DFT results

Calculations on Cd3 Pb1 Se1 Te3 (Pmm2) (-0.5% (001) biaxial strain) with r2SCAN (remark: doubtful: two programs disagree under PBEsol) yield an orientationally averaged effective hole mass (harmonic average) of 0.972 m0.
Calculations on Br3 Cl1 V1 (Pmn2<sub>1</sub>) (under 1 GPa) with r2SCAN+D3(BJ) yield an a of 7.456 angstrom, a b lattice parameter of 6.397 angstrom, a c of 6.166 angstrom, a mass per unit volume of 3.682 g/cm3, a mean nearest-neighbour (NN) spacing of 2.219 angstrom and a distance from chlorine to the closest atom in its first coordination shell of 2.135 angstrom.
Calculations on Hg2 Mg2 S3 Te1 (R3m) with HSE06 yield a computed band-gap energy of 0.68 eV.
Calculations on Nb<sub>2</sub>MoO<sub>8</sub> (niobium molybdenum oxide) (Cmm2) (uniaxial [010] strain of -2.4%) with WC yield an energy difference ΔE with respect to the unstrained lattice of 7.713 meV/atom and a uniaxial stress (tension positive) of -7.229 GPa.